DFT results

Compound, Case, Functional, Remark, Smallest bond length d(Al–N) [Å], Longest Al–N bond length [Å], r(Al_surf–F_ads) [Å]
"AlN(10-10), with one NH2 on each top Al and one H on each top N", "surface Al atom (bonded to 3 N, and to F of the adsorbate; 1.8 Å below the adsorbate-free surface's top heavy atom) beside reacted WF6 (split into F5H2NW (with NH2 from the slab, on N) and F (on Al)), coverage 1.08 per nm²", r²SCAN+rVV10, other products may be lower, 1.87, 1.88, 1.68